DFT results

| crystal | case | theory | remark | result |
|---|---|---|---|---|
| WSi2 on BAs(110) | - | DFT-r2SCAN | - | interface energy 2.10 J/m² |
| Ir$_{3}$Si (001) on top of TiO$_{2}$ (112) [I4$_{1}$/amd] | - | r²SCAN+rVV10 | this method failed a lab check: work of separation | work of separation 1.75 J/m² |
| TiSi (001) on top of Ag$_{2}$GeS$_{3}$ (100) | - | r²SCAN+rVV10 | this method failed a lab check: work of separation | work of separation 1.62 J/m² |
| I4/mcm Mo5Ge3(101) on Cm B4C(010) | - | r²SCAN+rVV10 | - | shortest distance across 2.06 Å; interface dipole -0.12 eV |
| CdZnTe$_{2}$ (100) [zincblende (110)]/GeS (001) | - | r²SCAN+rVV10 with HSE06 band edges | - | valence offset (film less substrate) -0.09 eV; conduction offset (film less substrate) -0.25 eV |
| P4/mmm FeNi(100) on Aea2 Si2CN4(100) | - | r²SCAN+rVV10 | - | shortest distance across 1.86 Å; interface dipole -0.70 eV |
| Cl in an interstitial site at the interface between ZrSi$_{2}$(010) and the Si(001) substrate | 1.69×10¹⁴ atoms/cm² | DFT-HSE06 | another sort of site lies lower; the contact is strongly strained; a lone dopant may differ; an idealized interface; the same calculation in r2SCAN failed its lab check | energy relative to the main interface site (as an interstitial, in the interior of Si) 2.77 eV; energy relative to the main interface site (as an interstitial, in the interface) 0.00 eV; energy relative to the main interface site (in place of Si, in the second atomic layer of ZrSi2) -0.30 eV; energy relative to the main interface site (as an interstitial, in the interior of ZrSi2) 1.41 eV |
| PbHf$_{0.5}$Sn$_{0.5}$O$_{3}$/PbHfO$_{3}$ interface grown on La$_{0.5}$Bi$_{0.5}$InO$_{3}$(001) | - | a dielectric-dependent hybrid+SOC | this method failed a lab check: barrier for electrons | electron barrier from the first layer into the second 0.202 eV |
| TaCoTe$_{2}$ bilayer | - | r²SCAN+rVV10 | this method failed a lab check: work of separation | work of separation 0.384 J/m² |
| Co in place of Ti at the interface of C54-TiSi2(311) on Si(111) | 1.3×10¹⁴ per cm² | DFT-r2SCAN | another sort of site lies lower; the contact is strongly strained; an idealized interface; this method failed its lab check | segregation energy (from the interior of C54-TiSi2) -1.66 eV |
| Cr$_{2}$AlC (0001) on top of InGaN$_{2}$ (010) [wurtzite (10-10)] | - | r²SCAN+rVV10 | - | shortest distance across 2.02 Å; interface dipole 0.68 eV |
| Re (0001) bonded to Hf-ended orthorhombic perovskite-type SrHfO$_{3}$ (101) | - | r²SCAN+rVV10 | this method failed a lab check: a work of adhesion's change between two substrates | work of separation 1.58 J/m²; work of adhesion (at most twice the metal's surface energy) 1.58 J/m²; contact angle 121 degrees |
| Li$_{2}$CeP$_{2}$ (0001)/cubic ZrO$_{2}$ (111) | - | r²SCAN+rVV10 with HSE06 band edges | - | valence offset (film less substrate) 2.68 eV; conduction offset (film less substrate) -0.88 eV |
| YIn3 on diamond(111) | - | r²SCAN with HSE06 band edges | this method failed its lab check | electron barrier 4.08 eV; hole barrier 1.22 eV |
| crystalline ZrAlC$_{2}$/amorphous HfO$_{2}$ gate stack | - | DFT-r2SCAN | a learned potential made the glass; this method failed its lab check | effective work function 3.429 eV |
| PtCoO$_{2}$ (01$\bar{1}$2) on top of AlSb (110) | - | r²SCAN+rVV10 | this method failed a lab check: work of separation | work of separation 1.79 J/m² |
| BP (001)/Sc interface | - | DFT-r2SCAN | - | interface energy -1.59 J/m² |
| P-6m2 TaN(11-20) on Pnma SrCaSn(001) | - | r²SCAN+rVV10 | this method failed a lab check: work of separation | work of separation 2.05 J/m² |
| Y$_{2}$C$_{3}$ (110) on top of SrHg (110) | - | r²SCAN+rVV10 | - | work of separation 1.66 J/m²; shortest distance across 2.75 Å; contact potential 0.19 eV |
| Ni$_{3}$Sn$_{4}$ (001)/InGaSb$_{2}$ (001) [zincblende (100)] stack | - | r²SCAN+rVV10 with HSE06 band edges | this method failed a lab check: a barrier's change between two metals on one substrate | electron barrier 0.13 eV; hole barrier -0.02 eV |
| CdTe (001)/K interface | - | r²SCAN with HSE06 band edges | this method failed a lab check: a barrier's change between two contacts on one III–V crystal; this method failed a lab check: a barrier's change between two nitrides or other such compounds on Si or Ge | electron barrier 0.60 eV; hole barrier 0.64 eV |
| Al$_{0.875}$Ga$_{0.125}$As$_{0.0625}$P$_{0.9375}$/GaP interface grown on Al$_{0.5625}$Ga$_{0.4375}$P(001) | - | HSE06+SOC | - | electron barrier from the first layer into the second 0.486 eV; hole barrier from the first layer into the second -0.480 eV; calculated first layer's gap 2.170 eV; calculated second layer's gap 2.176 eV |
| crystalline NbTiN$_{2}$/amorphous HfO$_{2}$ gate stack, with 4.5 interfacial O atoms per nm² | - | DFT-r2SCAN | a learned potential made the glass; this method failed its lab check | effective work function 4.852 eV |
| Ir (001) bonded to Ga$_{2}$O$_{3}$ (11$\bar{2}$0) (corundum type) | - | r²SCAN+rVV10 | - | spacing 1.75 Å |
| In_Si at the abrupt SiO$_{2}$/Si(111) interface | 1.95×10¹⁴ atoms/cm² | DFT-r2SCAN | includes band bending; an idealized interface; this method failed its lab check | potential step from the dopant (rise of SiO2's bands against Si's) 0.13 eV |
| Co (0001)/1L GaSe | - | r²SCAN+rVV10 with HSE06 band edges | this method failed a lab check: a barrier's change between two contacts, against spectra | electron barrier 0.713 eV; hole barrier 2.275 eV |
| I41/a CaWO4(001) on R-3m B6O(01-12) | - | r²SCAN+rVV10 with HSE06 band edges | - | valence offset (film less substrate) -3.99 eV; conduction offset (film less substrate) -1.21 eV |
| MoP (0001) on top of LaB$_{6}$ (111) | - | r²SCAN+rVV10 | - | work of separation 3.19 J/m²; shortest distance across 2.12 Å; contact potential 0.35 eV |
| Fd-3m LaPt2(111) on P-3m1 PtTe2(0001) | - | r²SCAN+rVV10 | - | work of separation 1.64 J/m²; shortest distance across 2.49 Å; contact potential -0.48 eV |
| thallium hexachloroplatinate (100)/Ag2SiS3 (001) stack | - | r²SCAN+rVV10 with HSE06 band edges | - | valence offset (film less substrate) -1.19 eV; conduction offset (film less substrate) -1.14 eV |
| TaN (10$\bar{1}$0) [P$\bar{6}$m2]/Cs$_{2}$TeCl$_{6}$ (100) stack | - | r²SCAN+rVV10 with HSE06 band edges | this method failed a lab check: a barrier's change between two metals on one substrate | electron barrier 2.64 eV; hole barrier 0.55 eV |
| CaP (10$\bar{1}$0) on top of orthorhombic CsPbBr$_{3}$ (010) | - | r²SCAN+rVV10 | - | work of separation 1.28 J/m²; shortest distance across 2.64 Å; interface dipole -2.02 eV |